Computed values

[r2SCAN+rVV10] rhombohedral nickel phosphide Ni8P3 (R-3c, No. 167): hyperbolic bandwidth = 0.00 eV, chroma √(a*² + b*²) = 10, lightness L* = 80, CIE a* = -1, CIELAB b* = 10, lowest plasma energy Ep over electric-field directions = 1.32 eV